Calculated properties

According to r²SCAN, a Ga atom (bonded to 4 O; 3.96 Å from the defect) at an O vacancy (charge 0; the missing O was bonded to 2 In, 1 Ga and 1 Zn; nearest metals Ga at 1.5 Å, Zn at 2.2 Å, In at 2.3 Å, In at 2.8 Å and Ga at 3.3 Å) in amorphous InGaZnO4 (cooled at 270 K/ps) (remark: such values missed their lab check; a learned potential made the glass; the sign means little, as η is near 1) has a C_Q(⁷¹Ga) of 11.9 MHz and an EFG asymmetry parameter η of 0.93.
At the DD-PBE0 level, the +2 charge state of the peroxide created when holes self-trap in amorphous 1:4:1 In-Ga-Zn oxide (mean over sites at the top of the valence band, Fermi level at the conduction band minimum, against the perfect film) (remark: a learned potential made the glass; not checked against measurements, and a related check on crystals missed) shows a formation energy in charge state +2 of 5.09 eV.